Calculated properties

Si: the Si(001) surface with 1 Ge and 2 Si added, structure 079a50 / PBEsol / energy relative to the starting structure -0.92 eV